DFT results

DFT (r2SCAN) predicts that CaOsSi in P4/nmm has a volume of 20.2 Å³/atom.
r2SCAN+rVV10 gives Y2NdK3Se6 in No. 12 a volume of 29.2 Å³/atom.
DFT (r2SCAN) predicts that SnTmGe in No. 63 has a volume of 22.8 Å³/atom.
r2SCAN+rVV10 predicts that IrNiCa2 in No. 160 has a volume of 26.5 Å³/atom.